DFT results

## decomposition of adsorbed Hf(NH$_{2}$)Cl to adsorbed HfCl and adsorbed NH$_{2}$ on Hf/N-terminated HfN(100)
rev-vdW-DF2 results
Hf-N distance in the transition state (breaking bond): 3.23 Å
magnitude of the transition state's imaginary frequency (rigid slab): 132 cm-1
net Bader charge on the adsorbate in the transition state: -0.66 e
zero-point correction to the forward barrier: -0.01 eV